When a Zn atom (bonded to 4 O; 2.78 Å from the defect) at an O vacancy (charge +2; the missing O was bonded to 1 Ga and 3 Zn; nearest metals Zn at 1.8 Å, Ga at 2.0 Å, Zn at 2.8 Å, Zn at 2.8 Å and In at 3.5 Å) in low-density a-InGaZnO4 (ρ = 5.24 g/cm³) is calculated with HSE06 on r²SCAN geometries (remark: such values missed their lab check; a learned potential made the glass; includes a lasting rearrangement of the glass), the quadrupole coupling C_Q of ⁶⁷Zn is -48.4 MHz.
When α-cristobalite SiO2(101) with 4.9 NH2 per nm² and adsorbed H2S (intact molecule, surface coverage 0.61 nm^-2) is calculated with RPA+rSE@PBEsol//r²SCAN+rVV10 (remark: not checked against measurements; the surface is metastable, as it has a lower form), the adsorption energy (negative if bound) is -0.41 eV.
When a C atom (in C4CoO4; bonded to O and Co; C-O 1.14 Å, C-Co 1.79 Å; one of 2 alike) of reacted Co2(CO)8 (split into 2 × C4CoO4 (on Co and Si)) on bare CoSi2(111) slab whose topmost trilayer is Si–Co–Si (surface coverage 0.91 nm⁻²) is calculated with r²SCAN on r²SCAN+rVV10 geometries (remark: other products may be lower), the Bader charge of C (ground state) is 1.01 e, the Bader charge of C (with the core hole, counting its charge) is 0.38 e, the adsorbate's gain of Bader electrons with the core hole (which overstates the charge transfer) is 0.86 and the range of the initial-state C 1s shifts over the like atoms (highest less lowest) is 0.10 eV.
We ran rev-vdW-DF2 on oxygen loss from adsorbed CH2C(O)CHC(CH2)O (CH2C(O)CHC(CH2)O* → CH2CCHC(CH2)O* + O*) on the Ni/Si-terminated NiSi(010) slab with bulk axes b < a < c and found that its C-O distance in the transition state (breaking bond) is 1.96 Å, its magnitude of the transition state's imaginary frequency (rigid slab) is 389 cm-1, its net Bader charge on the adsorbate in the transition state is -2.72 e and its zero-point correction to the forward barrier is -0.12 eV.
When the reaction Ir(EtCp)(cod)(g) + AlCl3(g) + 6 H2(g) → IrAl(s) + 15/2 C2H4(g) + 3 HCl(g) (cod: 1,5-cyclooctadiene) is calculated with optB88-vdW//rev-vdW-DF2 (remark: this method missed its lab check, putting depositions too far uphill), the electronic reaction energy is 3.38 eV, the reaction free energy with each gas at 1 bar (200 °C) is 0.74 eV, the reaction free energy with each gas at 1 bar (300 °C) is 0.12 eV and the reaction free energy with each gas at 1 bar (400 °C) is -0.48 eV.
When a Re vacancy defect (VRe) in Al1 Re2 (No. 139) is calculated with PBEsol (remark: the same calculation in r2SCAN missed its lab check on diffusion in compounds; the path's top is no true saddle, so the barrier is a little low), the migration barrier (in the basal plane) is 2.04 eV, the activation energy of diffusion, formation plus migration (in the basal plane, stoichiometric crystal at 300 °C) is 4.78 eV, the migration barrier (along c) is 3.71 eV and the activation energy of diffusion, formation plus migration (along c, stoichiometric crystal at 300 °C) is 6.45 eV.
When a free-standing (110) film of 8 cation layers cut from polar orthorhombic (Pca21) Hf0.5Zr0.5O2 (polar axis c, Hf and Zr in alternate planes, in-plane lattice relaxed, with areas as cut, bare) is calculated with HSE06 on r²SCAN+rVV10 geometries (remark: not checked against measurements), the surface energy (mean of both faces) is 1.57 J/m2, the energy relative to the bulk monoclinic (P21/c) phase is 518.1 meV per cation, the energy of the crystal that it was cut from relative to the bulk monoclinic (P21/c) phase is 67.1 meV per cation and the magnitude of the difference between its faces' vacuum levels is 0.01 eV.
We ran transition-state theory on r²SCAN+rVV10 on bis(ethylcyclopentadienyl)ruthenium adsorbed on a full inhibitor layer of ethanol (bound by EtOH + OH* → C2H5O* + H2O; 5.9 per nm²) on amorphous HfO2 surface bearing 6.7 OH groups per nm² (in-plane cell area 1.19 nm²) (remark: not checked against measurements; one patch of a glass that a learned potential made; with estimated vibrations) and found that its Arrhenius activation energy of molecular desorption (250 °C) is 0.67 eV, its log10 of the prefactor of molecular desorption in s⁻¹ (250 °C) is 18.2, its log10 of the rate constant of molecular desorption in s⁻¹ (150 °C) is 10.3, its log10 of the rate constant of molecular desorption in s⁻¹ (250 °C) is 11.8 and its log10 of the rate constant of molecular desorption in s⁻¹ (350 °C) is 12.8.
We ran r²SCAN on r²SCAN+rVV10 geometries on intact adsorbed AlCl3 on adsorbate-free Mo (110) facet (surface coverage 0.89 nm⁻²) (remark: at best metastable, as a reacted form is lower) and found that its work function with the adsorbate is 5.10 eV.
When the recoil ejection of Cl from the surface of Cl/W(110) at a coverage of 3.5 atoms/nm² (outward normal impulse on an outermost chlorine atom bound to the surface via 3 tungsten neighbors, 0.85 nm² simulation cell at 0 K) is calculated with PBEsol on r²SCAN geometries (remark: the same calculation in r2SCAN missed its lab check on differences between elements' cohesive energies), the frozen-atom removal energy (to take neutral Cl far away with every atom frozen) is 4.64 eV.
When gaseous CuHCl (name: chlorohydridocopper) is calculated with ωB97X-D3(BJ), the zero-point energy is 0.179 eV.
We ran PBE0-D3(BJ) on gaseous Zr(NMe2)3(OPh) and found that its Zr-N distance (centre to ligand) is 2.033 Å, its Zr-O distance (centre to ligand) is 1.984 Å, its intrinsic atomic orbital charge on the central Zr is 1.43 e and its Bader charge on the central Zr is 2.44 e.